{"formula": "Os2Al3", "sg": "I4/mmm, #139", "case": "freestanding 0.47-nm-diameter nanowire oriented along the [100] direction, 4 atoms/cell, cell formula Al2Os2", "xc": "PBEsol on rescaled r²SCAN geometries", "remark": "the relaxation wasn't fully converged", "density of states at the Fermi level [states/(eV atom)]": 0.752}
{"formula": "amorphous Ga-Zn oxide (Ga:Zn = 1:5)", "case": "O atom (bonded to 4 Zn; 2.82 Å from the defect) at an O vacancy (charge 0; the missing O was bonded to 1 Ga and 2 Zn; nearest metals Zn at 1.6 Å, Zn at 1.6 Å, Ga at 1.6 Å, Zn at 3.2 Å and Zn at 3.4 Å)", "xc": "HSE06 on r²SCAN geometries", "remark": "such values missed their lab check; a learned potential made the glass", "¹⁷O C_Q [MHz]": 2.23}
{"formula": "elementary step Mo(C6H6)2* → Mo(C6H6)* + C6H6* on Mo(110) at an O precoverage of 4.6 nm⁻²", "case": "lateral cell area: 1.75 nm²", "xc": "harmonic transition-state theory on optB88-vdW//rev-vdW-DF2", "remark": "the same calculation in rev-vdW-DF2 missed its lab check on clean surfaces' barriers; the path may rise further; only an estimate, as no saddle converged; may be too fast, as any rise to the separated fragments isn't counted", "log10 of the rate constant of the forward reaction in s⁻¹ at 200 °C": 4.6, "log10 of the rate constant of the forward reaction in s⁻¹ at 300 °C": 5.9, "log10 of the rate constant of the forward reaction in s⁻¹ at 400 °C": 6.8}
{"formula": "bulk AlP (F-43m) in which 3.12% of the phosphorus sites are occupied by selenium (impurity density 7.6×10²⁰ cm⁻³)", "case": "neutral dopants in a periodic supercell, undoped r2SCAN lattice parameters, without SOC", "xc": "LAK on r²SCAN geometries", "remark": "not checked against measurements", "Fermi level position above the CBM [eV]": 0.305}
{"formula": "NbN", "sg": "Fm-3m, #225", "case": "[110] compression with full transverse and shear relaxation", "xc": "r²SCAN", "remark": "in r2SCAN the structure is unstable, or nearly so, even before it's strained", "lateral strain ε_lat normal to the plane containing the load axis and [001] at 7% longitudinal compressive strain [%]": 6.6, "lateral strain ε_lat normal to the plane containing the load axis and [001] at 8% longitudinal compressive strain [%]": 8.3}
{"formula": "bare (0001) face of beta-Si3N4", "case": "C atom (in C5H5Mg; bonded to H, 2 C and Mg; one of 2 alike) of reacted MgCp2 (split into C5H5Mg (on N and Si) and C5H5 (on Si)), surface coverage 0.67 nm⁻²", "xc": "r²SCAN+rVV10", "remark": "the surface is metastable, as it has a lower form; other products may be lower", "C-H bond distance [Å]": 1.08, "shortest C–C bond length [Å]": 1.35, "C-C bond length (max) [Å]": 1.51, "C-Mg bond distance [Å]": 2.47, "vertical offset Δz from the highest non-H atom of the pre-adsorption surface [Å]": 2.1}
{"formula": "hydroxylated α-Al2O3(0001), with 15.3 bridging OH per nm²", "case": "reaction O-H* + SiMe2(OMe)2 → O-SiMe2(OMe)* + MeOH (first ligand exchange), 1.37 nm² cell", "xc": "HSE06-D3(BJ)//r²SCAN+rVV10", "remark": "r2SCAN+rVV10 missed its lab check on barriers; a higher saddle may lie on the way", "activation energy from the adsorbed state [eV]": 1.39, "TS energy relative to isolated reactants [eV]": 0.49, "activation barrier for the reverse reaction, starting from the adsorbed products [eV]": 1.45, "overall ΔE‡ including the desorption step (greatest rise from any state to any that follows it) [eV]": 1.39}
{"formula": "InGaZnO4", "case": "O recoil, layered, Ga/Zn-ordered structure, axes b < a < c, bonded to 1 Ga and 3 In, 182-atom cell at 0 K, kicked along [-1 0.76 0.51], 20° from pointing at a bonded neighbour, on a line that passes 0.8 Å from the In atom 2.1 Å ahead", "xc": "r²SCAN molecular dynamics", "remark": "this method missed its lab check in oxides; may be off, as a trajectory didn't conserve energy well; may depend on the k-points and the cell's size; from the kinematics of one head-on collision with a free atom", "kinematic threshold energy Eth of incident H ions for any lasting lattice damage [eV]": 127, "kinematic threshold energy Eth of incident He ions for any lasting lattice damage [eV]": 44.4, "kinematic threshold energy Eth of incident B ions for any lasting lattice damage [eV]": 29.5, "kinematic threshold energy Eth of incident F ions for any lasting lattice damage [eV]": 28.6, "kinematic threshold energy Eth of incident Ar ions for any lasting lattice damage [eV]": 34.8, "kinematic threshold energy Eth of incident As ions for any lasting lattice damage [eV]": 49.0}
{"formula": "amorphous In-Ga oxide (In:Ga = 1:5)", "case": "O atom (bonded to 3 Ga; 2.75 Å from the defect) at an O vacancy holding one H (charge +1; as H on metal; the missing O was bonded to 1 In and 2 Ga; nearest metals Ga at 2.0 Å, In at 2.1 Å, Ga at 3.0 Å, Ga at 3.1 Å and Ga at 3.6 Å)", "xc": "r²SCAN", "remark": "such values missed their lab check; a learned potential made the glass", "¹⁷O C_Q [MHz]": 4.50, "asymmetry parameter of the nuclear quadrupole interaction": 0.62}
{"formula": "6-layer stack of BN in Ab Bc Ab Bc Ca Bc stacking", "case": "stacking order: bottom → top, anions: uppercase", "xc": "r²SCAN+rVV10", "lattice const. (fixed to the 1L value) [Å]": 2.498, "potential step ΔV (upper minus lower vacuum) [mV]": 125.4, "out-of-plane 2D polarization (positive upward) [pC/m]": 1.11}
{"formula": "amorphous indium-gallium oxide (1:2 In:Ga)", "case": "O atom (bonded to 2 In and 1 Ga; 3.73 Å from the defect) at interstitial H (charge +1; as a hydroxyl; nearest metals Ga at 2.5 Å, In at 2.6 Å, Ga at 2.7 Å, Ga at 2.8 Å and In at 3.2 Å)", "xc": "HSE06 on r²SCAN geometries", "remark": "such values missed their lab check; a learned potential made the glass", "¹⁷O C_Q [MHz]": 5.48}
{"formula": "the reaction Al(CH3CH(CH2)CH3)Cl* → AlCl* + CH3CH(CH2)CH3* on Al-terminated D023-ZrAl3(110)", "xc": "optB88-vdW//rev-vdW-DF2", "remark": "the same calculation in rev-vdW-DF2 missed its lab check", "activation barrier relative to the adsorbed reactant [eV]": 0.59}
{"formula": "Si(100)-(2×1), with one F on each dimer atom", "case": "Al atom (bonded to 3 C, and to F of the surface) of intact adsorbed AlEt3, coverage 0.85 per nm²", "xc": "r²SCAN on r²SCAN+rVV10 geometries", "remark": "at best metastable, as a reacted form is lower", "Bader effective charge of aluminum in the ground state [e]": 2.28, "QTAIM charge of Al in the presence of the core hole, including the hole's charge [e]": 2.31, "Bader electron gain ΔN of the adsorbate in response to core ionization (overestimates the transferred charge)": 0.11}
{"formula": "monoclinic ZrO2", "case": "nearest-neighbor Cl_O–V_O pair, charge +2, spin 1/2, on the O site with 3 Zr at a mean 2.09 Å and the O site with 3 Zr at a mean 2.09 Å, about C1 symmetry, nucleus: O with 4 Zr at 2.09 to 2.27 Å, 2.09 Å from the atom with the most spin", "xc": "DD-PBE0 on HSE06 geometries", "¹⁷O A_iso [MHz]": -6.60, "A_dip(¹⁷O) (A∥ = A_iso + 2A_dip) [MHz]": -1.53, "nuclear quadrupole coupling constant of ¹⁷O [MHz]": -0.74, "local spin population from Voronoi analysis [electrons]": 0.010}
{"formula": "H-decorated V_O near the interface between the (100) face of orthorhombic HfO2 and amorphous SiO2", "case": "located 0.3 Å inside the orthorhombic HfO2 layer from interface 1", "xc": "HSE06", "remark": "one site in one model; a metastable level; the passivant doesn't stay bonded at the defect; its depth differs with its charge; this method missed its lab check", "thermodynamic transition level (+3/+2) with respect to the valence band maximum of orthorhombic HfO2 [eV]": 5.02, "thermodynamic transition level (+2/+1) with respect to the valence band maximum of orthorhombic HfO2 [eV]": 1.81, "thermodynamic transition level (+1/0) with respect to the valence band maximum of orthorhombic HfO2 [eV]": 4.94}
{"formula": "P diffusion along the Σ5 (310)[001] symmetric tilt grain boundary in fcc Rh", "xc": "r²SCAN", "remark": "this method missed its lab check", "energy difference between substitutional P and the most stable state of P there [eV]": 0.39, "E(P_Rh + V_Rh pair) − E(most stable P state there) [eV]": 1.21, "excess energy of interstitial or interstitialcy P over the most favorable P state there [eV]": 0.00}
{"formula": "a-InGaZnO (In:Ga:Zn = 1:4:1)", "case": "In atom (bonded to 5 O; 2.41 Å from the defect) at interstitial H (charge -1; as a hydroxyl; nearest metals Ga at 2.4 Å, In at 2.4 Å, Ga at 2.5 Å, Zn at 2.6 Å and Ga at 2.7 Å)", "xc": "LAK on r²SCAN geometries", "remark": "such values missed their lab check, which had only other elements; a learned potential made the glass; metals trap two of the electrons, and in HSE06 such forms are almost never as stable as charge +1", "nuclear quadrupole interaction constant C_Q(¹¹⁵In) [MHz]": 216}
{"formula": "the gas-phase abstraction MoH2(EtCp)2 + OH → MoH2(cyclo[C(CH2CH2)CHCHCHCH])(EtCp) + H2O", "xc": "ωB97X-D3(BJ)", "partial atomic charge (Hirshfeld) on Mo in product 1 [e]": 0.35, "length of the new oxygen–hydrogen bond in the second reaction product [Å]": 0.96, "MBO of the newly formed O–H bond in product 2": 1.00, "partial atomic charge of oxygen in the second product (Hirshfeld method) [e]": -0.33}
{"formula": "F solute at the Σ5(310)[001] STGB in bcc Ta", "case": "Γ = 1/1.04 atoms/nm²", "xc": "RPBE", "remark": "the same calculation in r2SCAN missed its lab check", "E_seg at the most stable segregation site, relative to an interstitial site in bulk Ta (negative if bound) [eV]": -1.13}
{"formula": "TaN", "sg": "P-6m2, #187", "case": "Fe diffusion by exchange with a vacancy, at a N lattice site with a paired N vacancy, rich limits bounded by the pure elements or by spontaneously forming vacancies, no competing compounds included", "xc": "RPBE on r²SCAN geometries", "remark": "the same calculation in r2SCAN missed its lab check; may not be converged with the cell's size; a lower path may be missing; diffusion in real samples may be far faster", "activation energy for diffusion including vacancy formation in the tantalum-rich limit [eV]": 3.62, "activation energy for diffusion including vacancy formation in the nitrogen-rich limit [eV]": 5.51}
{"formula": "SiH2I2 adsorbed on Si-terminated TaSi2(10-12) precovered with 15.7 F per nm²", "case": "lateral cell area: 1.53 nm²", "xc": "rev-vdW-DF2", "remark": "this method missed its lab check on clean surfaces; the surface itself rearranges; it may split as it lands; an adsorbed state may be short-lived; the layer has a lower arrangement that the search missed; the search may have missed a lower arrangement of the layer; may include a further rebuilding of the surface; it binds differently on the clean surface", "adsorption energy relative to that on the clean surface (positive = destabilized) [eV]": 0.65}
{"formula": "a-InGaZnO (In:Ga:Zn = 4:1:1)", "case": "O atom (bonded to 1 In and 2 Zn; 3.06 Å from the defect) at interstitial H (charge -1; as H on metal; nearest metals Ga at 1.6 Å, Zn at 1.8 Å, In at 2.5 Å, Zn at 2.7 Å and Ga at 3.1 Å)", "xc": "HSE06 on r²SCAN geometries", "remark": "such values missed their lab check; a learned potential made the glass; usually not the lowest form at this charge; includes a lasting rearrangement of the glass", "¹⁷O C_Q [MHz]": 5.30}
{"formula": "single H atom bound to the Si-terminated tetragonal WSi2(112) slab already carrying 12.9 O adatoms per nm²", "case": "lateral cell area: 1.24 nm²", "xc": "rev-vdW-DF2", "remark": "this method missed its lab check on clean surfaces; the surface itself rearranges; may include a further rebuilding of the surface", "reaction energy of formation from gaseous H2 [eV]": -0.42, "adsorption energy relative to that on the clean surface (positive = destabilized) [eV]": 0.16}
{"formula": "orthorhombic (Pca2_1) Hf0.5Zr0.5O2(001) ferroelectric capacitor with N-terminated TiN(111) electrodes at zero bias", "case": "NaCl-type TiN strained onto a cation-ordered film of 10 cation planes, sharp-interface monodomain model, polarization relative to the cubic CaF₂-type structure", "xc": "r²SCAN+rVV10", "remark": "not checked against measurements; an electrode reconstructed", "Pz(mid-film structure) − Pz(cubic fluorite) at zero field [μC/cm²]": 66.7, "electric displacement field at the center of the film [μC/cm²]": 70.1, "mid-film strain along the film normal, referenced to bulk with identical in-plane lattice constants [%]": -0.5}
{"formula": "adsorbed Cu atom (Cu_ad) on free-standing monolayer 1T-SnS2", "xc": "r²SCAN+rVV10 + SOC", "remark": "at one charge the adatom has sunk in, nearly as a split interstitial; such values missed their lab check", "transition level ε(2+/+) measured from the VBM [eV]": -0.77, "transition level ε(2+/+) measured down from the CBM [eV]": 2.73, "CTL (+2/+1) w.r.t. vacuum [eV]": -7.88}
{"formula": "a-InGaZnO (In:Ga:Zn = 2:1:2)", "case": "In atom (bonded to 6 O at 2.14 to 2.21 Å), non-defective cell, melt-quench realization 6", "xc": "LAK on r²SCAN geometries", "remark": "such values missed their lab check, which had only other elements; a learned potential made the glass", "nuclear quadrupole interaction constant C_Q(¹¹⁵In) [MHz]": -102}
{"formula": "a-InGaZnO (In:Ga:Zn = 2:2:1)", "case": "O atom (neighbours Zn at 2.05 Å (which has 4 O), In at 2.14 Å (6 O), In at 2.15 Å (5 O), In at 2.18 Å (6 O)), defect-free, melt-quenched sample 8, broadened by 1 eV, energy scale aligned to the experimental peak of ZnO", "xc": "r²SCAN with a full core hole", "remark": "such values missed their lab check; a learned potential made the glass", "O K-edge absorption onset at a cross section of 0.25 Mb [eV]": 531.79, "absorption-weighted mean photon energy ⟨E⟩ at the O K edge from 528 to 548 eV [eV]": 538.32, "location of the 1st of 2 maxima in the O K-edge absorption cross-section [eV]": 533.8, "E_peak (O K-edge XAS, 2nd of 2 peaks) [eV]": 539.1}
{"formula": "HCHO* → HCO* + H* on Ru(0001) with 1.3 hfac ligands per nm² preadsorbed", "case": "1.59 nm² cell, hfac: hexafluoroacetylacetonate", "xc": "rev-vdW-DF2", "remark": "this method missed its lab check on clean surfaces' barriers; the clean surface's cell may differ in width", "change in apparent activation energy relative to the clean surface, both measured from the gas phase [eV]": -0.06}
{"formula": "thermal ALD of CoAl on Al/Co-terminated CoAl(110) from Co(iPr-amd)2, then AlI3, then H2", "case": "doses: 10 Pa for 2 s then 100 Pa for 10 s then 100 Pa for 10 s, with 5 s purges, iPr-amd: N,N'-diisopropylacetamidinate", "xc": "a mean-field microkinetic model on r²SCAN+rVV10//rev-vdW-DF2 (worse than guessing on published processes)", "remark": "this model missed its lab check; the precursor already loosens a ligand as it lands; the model has no sink for the precursor's carbon, so any that stays limits growth; the precursor may be bound too weakly, as this method favours another spin; the slab's lower magnetic state isn't used; no growth of CoAl, with solid AlN favoured; that may be false, as this functional puts deposition too far uphill", "net Al gain per ALD cycle at a substrate temperature of 200 °C [atoms/nm²]": 0.00, "net Co gain per ALD cycle at a substrate temperature of 200 °C [atoms/nm²]": 0.0051}
{"formula": "amorphous gallium-zinc oxide (2:1 Ga:Zn)", "case": "O atom (bonded to 2 Ga and 1 Zn; 3.62 Å from the defect) at an O vacancy holding one H (charge -1; as H on metal; the missing O was bonded to 2 Ga and 1 Zn; nearest metals Ga at 1.7 Å, Zn at 2.0 Å, Ga at 2.5 Å, Zn at 3.0 Å and Ga at 3.1 Å)", "xc": "HSE06 on r²SCAN geometries", "remark": "such values missed their lab check; a learned potential made the glass; metals trap two of the electrons", "¹⁷O C_Q [MHz]": 6.49}
{"formula": "(110) MgF2 surface", "case": "reaction Mg* + 2 F* + Hdmae(g) → Mg vacancy + MgF(dmae)(g) + HF(g) (dmae = 2-dimethylaminoethoxide) at a top Mg atom (originally bonded to 5 F), A = 1.58 nm² per surface cell", "xc": "ωB97M-V//r²SCAN+rVV10", "remark": "r2SCAN+rVV10 missed its lab check on which materials etch", "energy of the overall reaction per atom removed [eV]": 5.79}
{"formula": "reaction Ir(MeCp)(chd)* → Ir(chd)* + (MeCp)* on Ir(211) precovered with 7.7 CO per nm²", "case": "1.82 nm² cell, chd: 1,3-cyclohexadiene", "xc": "harmonic transition-state theory on rev-vdW-DF2", "remark": "this method missed its lab check on clean surfaces' barriers; any barrier to entering the layer is left out; may be too fast, as any rise to the separated fragments isn't counted", "base-10 logarithm of the reaction probability per incident gas molecule at 300 °C, if not blocked by the layer": 0.0}